Within DFT-r2SCAN, BiNbO₄ in Cmmm (remark: doubtful: it includes the strain energy of another functional's geometry) is found to have an E_f of -2.1 eV/atom.
RuNi₂AgAl₄ in R-3m ((0001) biaxial strain, ε = +1.2%) was studied in DFT-PBE, where its unit-cell parameter a equals 4.275 Å, its lattice parameter c equals 20.85 Å, its mass per unit volume equals 6.555 g/cc, its mean distance to the closest neighbouring atom equals 2.518 Å, its shortest Al–neighbor distance in the first coordination shell equals 2.482 Å and its maximum distance from Al to its first-shell neighbors equals 3.115 Å.
Within DFT-PBE, Ag₆STeCl₂ in C2 is found to have a unit-cell parameter a of 7.126 Å, a b lattice parameter of 7.009 Å, a lattice parameter c of 9.868 Å, a mass per unit volume of 5.915 g/cc, a mean distance to the closest neighbouring atom of 2.577 Å and a β (conventional cell) of 90.05 degrees.
MgTiO₃ in P4mm was studied in GW (G0W0@PBE), where its calculated Eg (direct) equals 5.029 eV. Experiment gives MgTiO3 (geikielite, R-3) a band gap of 3.7 eV.
AuInCr4Te8 in F-43m was studied in DFT-r2SCAN, where its calculated VBM–CBM gap equals 0.0 eV.
CaMgGe in F-43m was studied in DFT-r2SCAN, where its electron band mass equals 0.35 m_e.
Within PET-OMAD-S (machine-learned potential), Al2PAs in R3m (at 3 GPa) is found to have a V/N of 21 Å3/atom.
Within DFT-PBE, AlVRe₂ in F-43m (+3% strain along the [001] axis, no transverse cell relaxation) (remark: doubtful: it includes the strain energy of another functional's geometry) is found to have a strain energy per atom of -7.970 meV per atom.
Within PET-OMAD-S (machine-learned potential), a freestanding sheet of InSe is found to have a mean in-plane stiffness (2D Young's modulus) of 44.99 N/m.
Within DFT-r2SCAN, MoPt2-type VNi₂ ((100) in-plane biaxial strain of -1.5%, no out-of-plane cell relaxation) is found to have a Fermi velocity averaged over the Fermi surface of 3.590 10⁵ m/s, a strain energy per atom of 9.092 meV per atom and a mean biaxial stress (tension positive) of -8.916 GPa.
ordered HfGe₀.₅Si₀.₅O₄ in I-4m2 was studied in RPBE, where its directional harmonic mean hole mass ⟨1/mh*⟩⁻¹ equals 2.682 m_e.
Within DFT-PBE, Na₂Nb₂O₃Te₃ in R3m is found to have an E_f of -1.2 eV/atom.
Ca₆N₂SbAs in Fm-3m ((110) in-plane biaxial strain of +2.4%, no out-of-plane cell relaxation) was studied in PET-OMat-S (machine-learned potential), where its strain energy per atom equals 11.47 meV per atom and its mean biaxial stress (tension positive) equals 3.208 GPa.
Within DFT-r2SCAN, Mn₃Ni₃AsP₂ in P-62m (remark: not the ground state) is found to have a magnetic moment per atom of 1.2 Bohr magnetons per atom.
B2 NiAl in Pm-3m ((111) biaxial strain, ε = +0.8%) was studied in DFT-PBE (remark: without LO-TO splitting), where its highest Γ-point phonon frequency equals 300 1/cm.
InBiC₃N₆ in R3c was studied in DFT-PBEsol, where its softest optical mode frequency at q = 0 (negative if unstable) equals 50.65 1/cm.
Within DFT-PBEsol, Sn₃SrNb₂O₉ in P-3m1 is found to have a V/N of 16 Å3/atom.
Within DFT-PBE, ordered Si₀.₅Ge₀.₅ in R3m ((11-20) in-plane biaxial strain of -3%, no out-of-plane cell relaxation) (remark: doubtful: the gap is so narrow that the bands may be crossed or inverted) is found to have a calculated VBM–CBM gap of 0.1 eV. In the lab, Si0.5Ge0.5 (alloy, amorphous) shows an optical gap of 1.45 eV (film, hydrogenated a-Si,Ge:H, about 50 at.% Ge, glow discharge, Tauc plot).
Within DFT-PBEsol, LiAg₇ in Fm-3m (shear strain of +1.5% between the [001] and [110] directions) (remark: doubtful: the k-mesh, or the interpolation on it, may be too coarse) is found to have an electronic density of states near the Fermi level (within about 0.2 eV) of 0.285 states/eV per atom.
SrIn2S4 in Cccm (+4.5% shear strain between [010] and [100]) was studied in DFT-PBE, where its electron band mass equals 0.27 m_e.
Within DFT (LDA), Ta₂WN₃ in R32 is found to have an E_f of -1.2 eV/atom.
hexagonal GeSb₂Te₄ in R-3m was studied in B3LYP, where its calculated Eg (direct) equals 1.017 eV.
TaAs in I4₁md ((001) biaxial strain, ε = -2.25%) was studied in DFT (LDA), where its lattice strain perpendicular to the (001) planes equals 2.510 %.
GaAs (at 4 GPa) was studied in GW (G0W0@PBE), where its calculated VBM–CBM gap equals 1.1 eV. Experiment gives GaAs (zincblende, F-43m) at ambient pressure a band gap of 1.4 eV.